{"compound": "splitting of adsorbed O2 into 2 adsorbed oxygen atoms on the ruthenium (0001) surface carrying 2.9 PF3 species per square nanometer", "system": "surface cell area 1.02 nm²", "method": "harmonic transition-state theory on rev-vdW-DF2", "remark": "this method missed its lab check on clean surfaces' barriers; the saddle is mainly another motion than the bond's breaking", "common logarithm of the rate constant of the back reaction in s⁻¹ per site, at 300 °C and unit coverages": -21.5}
{"compound": "the reaction Si3H8* → SiH3SiH2SiH2* + H* on Ru/Si-terminated CsCl-type RuSi(110) precovered with 6.2 CO per nm²", "system": "0.97 nm² cell", "method": "harmonic transition-state theory on RPBE//rev-vdW-DF2", "common logarithm of the rate constant of the back reaction in s⁻¹ per site, at 300 °C and unit coverages": 4.8, "log₁₀ of the reaction probability per gas-surface collision at 300 °C, without blocking by the layer": -12.8}